{"compound": "MoSe2", "system": "sheet, +1% uniaxial strain along a shortest lattice vector", "method": "GFN1-xTB (tight binding)", "softest optical mode frequency at q = 0 (negative if unstable) [1/cm]": 138.6}
{"compound": "AlB₃N₄", "space_group": "Imm2", "method": "PBE+D3(BJ)", "formation enthalpy [eV/atom]": -0.82}
{"compound": "WS₂", "space_group": "P6₃/mmc", "system": "-2% (0001) biaxial strain", "method": "vdW-DF-cx", "strain energy [meV atom⁻¹]": 13.90, "mean in-plane stress (negative in compression) [GPa]": -6.482}
{"compound": "Pb₂LaNbO₆", "space_group": "Fm3̄m", "method": "DFT-LDA", "effective mass of electrons [m_0]": 0.28}
{"compound": "Ge₃SiO₈", "space_group": "P2/m", "method": "HSE03", "calculated bandgap [eV]": 3.48}
{"compound": "Na₂InSn", "space_group": "P6₃/mmc", "method": "GGA-PBEsol", "average DOS within approximately ±0.2 eV of the Fermi level [states/eV per atom]": 0.509}
{"compound": "Co", "space_group": "Fm3̄m", "system": "spin-restricted", "method": "GGA-PBE", "lattice parameter a [angstrom]": 3.450, "density [g cm⁻³]": 9.536, "nearest-neighbor distance averaged over all atoms [angstrom]": 2.439, "experimental value": "Co (fcc, Fm-3m): a = 3.545 Å (bulk); Co (β, Fm-3m): density = 8.7 g/cm³ (293 K)"}
{"compound": "cubic perovskite CaHfO₃", "system": "pressure: 1.5 GPa", "method": "RPBE", "effective mass of electrons [m_0]": 0.53}
{"compound": "CrTiN₂", "space_group": "P4/mmm", "method": "r²SCAN", "total magnetic moment per atom [μB/atom]": 0.64}
{"compound": "CsTlF2", "space_group": "P4/mmm", "method": "revPBE", "reciprocal of the direction-averaged inverse hole effective mass [m_0]": 0.736}
{"compound": "W3MoO12", "space_group": "I4mm", "method": "GGA-PBE", "remark": "doubtful: the gap is so narrow that the bands may be inverted", "reciprocal of the direction-averaged inverse hole effective mass [m_0]": 1.626}
{"compound": "NbMoS₃Se", "space_group": "P3m1", "method": "DFT-LDA", "volume [Å³ per atom]": 18.2}
{"compound": "In₂Al₂NAs₃", "space_group": "Pm", "system": "under uniaxial strain of +2.4% in the [100] direction", "method": "PBEsol+D3(BJ)", "average DOS within approximately ±0.2 eV of the Fermi level [states/eV per atom]": 0.086}
{"compound": "SiSe2", "space_group": "P3121", "system": "+1% biaxial strain in the (0001) plane", "method": "PBE0", "calculated smallest direct gap [eV]": 3.303}
{"compound": "Cr₂MoCN₂", "space_group": "Amm2", "system": "pressure: 2 GPa", "method": "GGA-PBE", "calculated bandgap [eV]": 0.00}
{"compound": "rutile TiO₂", "system": "sheared by +3% between the [001] and [100] axes", "method": "HSE03", "calculated bandgap [eV]": 3.09, "experimental value": "unstrained TiO2 (rutile, P42/mnm): band gap = 3.0 eV (bulk)"}
{"compound": "Be2C", "space_group": "Fm-3m", "system": "+0.8% biaxial strain in the (110) plane", "method": "GGA-PBEsol", "static relative permittivity": 14.8}
{"compound": "rock-salt TiN", "space_group": "Fm-3m", "method": "rSCAN", "average DOS within approximately ±0.2 eV of the Fermi level [states/eV per atom]": 0.395, "average v_F [10⁵ m/s]": 7.491}
{"compound": "NiAu₂In₃", "space_group": "P3m1", "method": "r²SCAN", "remark": "doubtful: it includes the strain energy of another functional's geometry", "formation enthalpy [eV/atom]": 0.01}
{"compound": "zinc-blende InP", "space_group": "F-43m", "system": "-3% biaxial strain in the (001) plane", "method": "PBEsol0", "calculated smallest direct gap [eV]": 1.972, "experimental value": "unstrained InP (F-43m): band gap = 1.35 eV (300 K)"}
{"compound": "HgCdZnTe₃", "space_group": "P3m1", "method": "SevenNet-0+D3(BJ) (machine-learned potential)", "C44 [GPa]": 8.34}
{"compound": "beta-Si₃N₄", "space_group": "P6₃/m", "system": "starting from the P63 structure", "method": "GGA-PBEsol", "total-energy difference E − E_I4̄3d [meV atom⁻¹]": -84.06}
{"compound": "Yb₃SnO", "space_group": "Pm3̄m", "method": "GGA-PBEsol", "remark": "doubtful", "average DOS within approximately ±0.2 eV of the Fermi level [states/eV per atom]": 0.040, "Hill-averaged shear modulus G_H [GPa]": 60.88, "Young's modulus (Voigt–Reuss–Hill average) [GPa]": 142.2, "C11 [GPa]": 153.0}
{"compound": "Al₂SeS", "space_group": "R3m", "method": "r²SCAN+D3(BJ)", "calculated smallest direct gap [eV]": 2.870}
{"compound": "Mg₂SSe", "space_group": "F4̄3m", "method": "GGA-PBE", "density [g cm⁻³]": 2.660, "nearest-neighbor distance averaged over all atoms [angstrom]": 2.505, "lattice parameter a [angstrom]": 11.68}
{"compound": "Pd₂TeSeS₂", "system": "2D sheet", "method": "PBE0@PBE", "remark": "doubtful", "CBM depth below vacuum [eV]": 3.69}
{"compound": "NiAu₄", "space_group": "Im3̄m", "method": "PET-OMat-S (machine-learned potential)", "volume [Å³ per atom]": 19.5}
{"compound": "AuBiSe₂", "space_group": "P3m1", "method": "PBEsol+D3(BJ)", "average DOS within approximately ±0.2 eV of the Fermi level [states/eV per atom]": 0.258, "average v_F [10⁵ m/s]": 4.460}
{"compound": "Lu₂InGaO₆", "space_group": "P6̄m2", "method": "SevenNet-0 (machine-learned potential)", "volume [Å³ per atom]": 13.1}
{"compound": "BaCaTi2O6", "space_group": "Fm-3m", "system": "-0.75% biaxial strain in the (111) plane", "method": "optB88-vdW", "remark": "doubtful: the result may have an error that comes from the set-up or the analysis", "reciprocal of the direction-averaged inverse hole effective mass [m_0]": 1.168}
{"compound": "ZrMoCN", "space_group": "P3m1", "method": "MACE-MPA-0 (machine-learned potential)", "Hill-averaged shear modulus G_H [GPa]": 99.86, "Young's modulus (Voigt–Reuss–Hill average) [GPa]": 262.5, "C11 [GPa]": 350.5, "C12 [GPa]": 138.6, "C13 [GPa]": 169.3, "C33 [GPa]": 505.7}
{"compound": "MgZn₄S₄Se", "space_group": "R3m", "system": "under uniaxial strain of +1.5% in the [0001] direction", "method": "GGA-PBE", "calculated bandgap [eV]": 1.59}